Q: What does r²SCAN with HSE06's shift give for amorphous Si59Zr34Ba7 oxide (remark: a learned potential made the glass)?
A: The computed Tauc gap is 5.79 eV and the real part of the refractive index at 633 nm is 1.726.

Task: estimate the r²SCAN with HSE06's shift result for amorphous (HfO₂)₀.₅₉(Ta₂O₅)₀.₁₃₉(MgO)₀.₂₀₅(Al₂O₃)₀.₀₆₆ (remark: a learned potential made the glass).
Answer: computed Tauc gap 5.14 eV and real part of the refractive index at 633 nm 2.012

Task: estimate the r²SCAN with HSE06's shift result for amorphous (Ta₂O₅)₀.₄₆(SiO₂)₀.₃₅(TiO₂)₀.₁₉ (remark: a learned potential made the glass).
Answer: computed Tauc gap 4.51 eV and real part of the refractive index at 633 nm 1.980

Task: estimate the r²SCAN with HSE06's shift result for amorphous Sn53Al36Zn11 oxide (remark: a learned potential made the glass).
Answer: computed Tauc gap 2.87 eV and real part of the refractive index at 633 nm 1.935